Calculated properties

According to HSE, a C dangling bond on a top-layer C_Si antisite back-bonded to three C atoms near the polar-face SiO2/4H-SiC interface (model 4) (0.9 Å into the 4H-SiC from interface 1, the Si face, (0001), of 4H-SiC against SiO2, total charge +1, reaction: C-H + H in a bond of the channel → bare C + H2) (remark: one path at one site in one model; the bonds that change differ from those named; the reactants have a lower arrangement; this method missed its lab check) has an energy of the initial state relative to the neutral dangling bond alone, H2 in the gas and a hole at the valence edge of 4H-SiC of -2.22 eV.